First-principles data

We ran PBEsol with a finer k-mesh on r2SCAN+rVV10 geometries on a ferroelectric o-phase (Pca21) Hf0.5Zr0.5O2 (001) layer between two grounded Mo (110) contacts (8 cation monolayers of ordered alloy, misfit taken up by straining the bcc Mo, abrupt interfaces, no domain walls, 1/2 ML of H added at the top interface (ML = one per outermost cation), upward polarization referred to cubic fluorite) (remark: the same calculation in HSE06 missed its lab check) and found that its electron barrier height for polarization directed away from the interface is 1.47 eV, its electron Schottky barrier height with polarization pointing toward the interface is 1.57 eV, its p-type Schottky barrier with polarisation pointing away from the interface is 2.57 eV and its EF − EV at the interface that the polarisation points towards is 2.47 eV.

We ran PBEsol with a finer k-mesh on r2SCAN+rVV10 geometries on the WN/o-ZrO2/WN stack in short circuit ((001)-oriented Pca2_1 film, N-terminated (0001) electrodes) (8 cation layers thick, NiAs-type WN strained to match the film, abrupt interfaces, single domain, polarization referenced to cubic fluorite) (remark: the same calculation in HSE06 missed its lab check; the electrode is strained by up to 6.8%; an electrode reconstructed) and found that its electron barrier height for polarization directed away from the interface is 1.10 eV, its electron Schottky barrier height with polarization pointing toward the interface is 2.62 eV, its p-type Schottky barrier with polarisation pointing away from the interface is 2.78 eV and its EF − EV at the interface that the polarisation points towards is 1.26 eV.

When a shorted capacitor of wurtzite Al0.67Sc0.33N (0001) between Pt(111) electrodes (8 cation planes thick, ordered alloy with zigzag chains of the rarer cation, fcc Pt strained to fit the film, abrupt single-domain model, with 1/3 N removed and 1/3 O added for each outermost cation at its top interface, polarized toward the top interface) is calculated with PBEsol on r2SCAN+rVV10 geometries (remark: the same calculation in HSE06 missed its lab check), the electron barrier height for polarization directed away from the interface is 1.49 eV, the electron Schottky barrier height with polarization pointing toward the interface is 1.20 eV, the p-type Schottky barrier with polarisation pointing away from the interface is 1.25 eV and the EF − EV at the interface that the polarisation points towards is 1.53 eV.

When a shorted capacitor of monoclinic (P21/c) Hf0.5Zr0.5O2 (001) between Si-ended CoSi2(001) electrodes (8 cation planes thick, ordered alloy, clamped to the polar phase's lattice, twofold axis a along the polar phase's long axis, fluorite-type CoSi2 strained to fit the film, abrupt single-domain model) is calculated with RPBE on r2SCAN+rVV10 geometries (remark: the same calculation in HSE06 missed its lab check; the electrode is strained by up to 5.1%), the n-type Schottky barrier height ΦBn (mean of the two interfaces) is 0.67 eV and the hole barrier height averaged over both interfaces is 3.27 eV.

When a shorted capacitor of polar (Pca21) Hf0.5Zr0.5O2 (111) between Ru(0001) electrodes (6 cation planes thick, ordered alloy, hcp Ru strained to fit the film, abrupt single-domain model, polarization counted from cubic fluorite, with 1/2 O removed and 1/2 N added for each outermost cation at its top interface, polarized away from the top interface) is calculated with TASK on r2SCAN+rVV10 geometries (remark: the same calculation in HSE06 missed its lab check), the electron barrier height for polarization directed away from the interface is 2.00 eV, the electron Schottky barrier height with polarization pointing toward the interface is 2.42 eV, the p-type Schottky barrier with polarisation pointing away from the interface is 3.32 eV and the EF − EV at the interface that the polarisation points towards is 2.90 eV.

We ran PBEsol on r2SCAN+rVV10 geometries on a shorted SrMoO3(001)/PbTiO3(001)/SrMoO3(001) MFM stack (tetragonal P4mm ferroelectric, SrO electrode termination) (tFE = 17 cation layers, TiO2-terminated, cubic perovskite SrMoO3 strained to the FE lattice, sharp interfaces, single domain) (remark: the same calculation in HSE06 missed its lab check; sensitive to the k-mesh; carriers spilled into the film in r2SCAN+rVV10, so barriers and fields reflect a pinned band edge, not the interface) and found that its electron barrier height for polarization directed away from the interface is 0.44 eV, its electron Schottky barrier height with polarization pointing toward the interface is -0.55 eV, its p-type Schottky barrier with polarisation pointing away from the interface is 1.17 eV and its EF − EV at the interface that the polarisation points towards is 2.16 eV.

When a shorted SrIrO3(001)/BaTiO3(001)/SrIrO3(001) MFM stack (tetragonal P4mm ferroelectric, IrO2 electrode termination) (tFE = 17 cation layers, BaO-terminated, cubic perovskite SrIrO3 strained to the FE lattice, sharp interfaces, single domain) is calculated with spin-polarized r2SCAN+rVV10 on geometries relaxed without spin (remark: the same calculation in HSE06 missed its lab check; a band edge is near the Fermi level in r2SCAN+rVV10, so carriers may spill into the film), the electron barrier height for polarization directed away from the interface is 0.89 eV, the electron Schottky barrier height with polarization pointing toward the interface is 0.16 eV, the p-type Schottky barrier with polarisation pointing away from the interface is 1.31 eV and the EF − EV at the interface that the polarisation points towards is 2.04 eV.

We ran PBEsol on r2SCAN+rVV10 geometries on a tetragonal P4mm BaTiO3(001) ferroelectric capacitor with Au(001) electrodes under short-circuit boundary conditions (abrupt interfaces, fcc Au strained to match a single-domain film of 16 cation planes, TiO2-terminated below and BaO-terminated above, Pup state formed spontaneously from P_down) (remark: the same calculation in HSE06 missed its lab check; sensitive to the k-mesh; a band edge is near the Fermi level in r2SCAN+rVV10, so carriers may spill into the film) and found that its electron barrier height for polarization directed away from the interface is 0.11 eV, its electron Schottky barrier height with polarization pointing toward the interface is 0.28 eV, its p-type Schottky barrier with polarisation pointing away from the interface is 1.72 eV and its EF − EV at the interface that the polarisation points towards is 1.55 eV.

We ran HSE06 band edges on the r2SCAN+rVV10 line-up on a ferroelectric o-phase (Pca21) ZrO2 (001) layer between two grounded Pd (111) contacts (single-domain slab with 8 cation planes, fcc palladium strained to fit it, atomically abrupt interfaces, polarization measured from the cubic fluorite structure) (remark: this method missed its lab check; the electrode is strained by up to 5.9%) and found that its electron barrier height for polarization directed away from the interface is 2.69 eV, its electron Schottky barrier height with polarization pointing toward the interface is 3.03 eV, its p-type Schottky barrier with polarisation pointing away from the interface is 2.85 eV and its EF − EV at the interface that the polarisation points towards is 2.51 eV.

We ran PBEsol on r2SCAN+rVV10 geometries on a short-circuited ZrB2(0001)/Al0.67Sc0.33N(0001)/ZrB2(0001) capacitor with a wurtzite film and Zr-terminated electrodes (8 cation layers thick, ordered alloy with zigzag minority-cation chains, AlB2-type ZrB2 strained to match the film, abrupt interfaces, single domain) (remark: the same calculation in HSE06 missed its lab check; carriers spilled into the film in r2SCAN+rVV10, so barriers and fields reflect a pinned band edge, not the interface) and found that its electron barrier height for polarization directed away from the interface is -0.37 eV, its electron Schottky barrier height with polarization pointing toward the interface is 0.96 eV, its p-type Schottky barrier with polarisation pointing away from the interface is 3.31 eV and its EF − EV at the interface that the polarisation points towards is 1.98 eV.

When the TiN/o-Hf0.5Zr0.5O2/TiN stack in short circuit ((001)-oriented Pca2_1 film, Ti-terminated (111) electrodes) (8 cation planes thick, ordered alloy, rock-salt TiN strained to fit the film, abrupt single-domain model, polarization counted from cubic fluorite, with Ti in place of all the outermost cations at its top interface, polarized away from the top interface) is calculated with RPBE on r2SCAN+rVV10 geometries (remark: the same calculation in HSE06 missed its lab check; the film became distorted at an interface), the electron barrier height for polarization directed away from the interface is 1.16 eV, the electron Schottky barrier height with polarization pointing toward the interface is 0.41 eV, the p-type Schottky barrier with polarisation pointing away from the interface is 2.96 eV and the EF − EV at the interface that the polarisation points towards is 3.71 eV.

When a short-circuited Ir(111)/wurtzite Al0.67Sc0.33N(0001)/Ir(111) capacitor (8 cation layers thick, ordered alloy with minority cations in zigzag chains, fcc Ir strained to match the film, abrupt interfaces, single domain) is calculated with PBEsol on r2SCAN+rVV10 geometries (remark: the same calculation in HSE06 missed its lab check), the electron barrier height for polarization directed away from the interface is 1.27 eV, the electron Schottky barrier height with polarization pointing toward the interface is 1.69 eV, the p-type Schottky barrier with polarisation pointing away from the interface is 1.57 eV and the EF − EV at the interface that the polarisation points towards is 1.15 eV.

When a tetragonal P4mm PbTiO3(001) ferroelectric capacitor with Pt(001) electrodes under short-circuit boundary conditions (17 cation planes thick, ending in PbO, fcc Pt strained to fit the film, abrupt single-domain model, with La in place of all the outermost cations at its top interface, polarized toward the top interface) is calculated with LDA on r2SCAN+rVV10 geometries (remark: the same calculation in HSE06 missed its lab check; carriers spilled into the film in r2SCAN+rVV10, so barriers and fields reflect a pinned band edge, not the interface), the electron barrier height for polarization directed away from the interface is 0.88 eV, the electron Schottky barrier height with polarization pointing toward the interface is -0.41 eV, the p-type Schottky barrier with polarisation pointing away from the interface is 0.67 eV and the EF − EV at the interface that the polarisation points towards is 1.96 eV.

We ran LDA on r2SCAN+rVV10 geometries on a shorted SrRuO3(001)/PbTiO3(001)/SrRuO3(001) MFM stack (tetragonal P4mm ferroelectric, SrO electrode termination) (monodomain ferroelectric of 17 cation planes with TiO2 terminations, biaxially strained by -1%, cubic-perovskite-type SrRuO3 epitaxially strained to it, atomically sharp interfaces) (remark: the same calculation in HSE06 missed its lab check; sensitive to spin; carriers spilled into the film in r2SCAN+rVV10, so barriers and fields reflect a pinned band edge, not the interface) and found that its electron barrier height for polarization directed away from the interface is 1.16 eV, its electron Schottky barrier height with polarization pointing toward the interface is -0.29 eV, its p-type Schottky barrier with polarisation pointing away from the interface is 0.36 eV and its EF − EV at the interface that the polarisation points towards is 1.80 eV.

We ran TASK on r2SCAN+rVV10 geometries on a short-circuited Ta(111)/wurtzite Al0.67Sc0.33N(0001)/Ta(111) capacitor (8 cation planes thick, ordered alloy with zigzag chains of the rarer cation, bcc Ta strained to fit the film, single domain) (remark: the same calculation in HSE06 missed its lab check; the electrode is strained by up to 5.3%; an electrode reconstructed; an interface reacted) and found that its electron barrier height for polarization directed away from the interface is 1.39 eV, its electron Schottky barrier height with polarization pointing toward the interface is 0.89 eV, its p-type Schottky barrier with polarisation pointing away from the interface is 2.39 eV and its EF − EV at the interface that the polarisation points towards is 2.89 eV.

We ran r2SCAN+rVV10 on a shorted thin-film capacitor of wurtzite-structured AlN(0001) with Si-terminated NiSi2(001) as top and bottom electrodes (8-cation-plane slab, NiSi2 of the fluorite type strained in plane to fit the ferroelectric, abrupt interfaces, no domain walls) (remark: the same calculation in HSE06 missed its lab check; an electrode reconstructed) and found that its electron barrier height for polarization directed away from the interface is 1.54 eV, its electron Schottky barrier height with polarization pointing toward the interface is 2.29 eV, its p-type Schottky barrier with polarisation pointing away from the interface is 3.41 eV and its EF − EV at the interface that the polarisation points towards is 2.66 eV.